## ullmannite-type IrBiSe, Te_Bi, 1 of 8 replaced
r²SCAN+rVV10 results
remark: doubtful
substitution energy: 0.2 eV